First-principles data

At the HSE06 level, Ti_Nb (next to 1 As and 5 P) in Nb₂AsP (space group Pc) (substitution level 1/16) (remark: doubtful) shows a computed gap between filled and empty levels of 0.000 eV.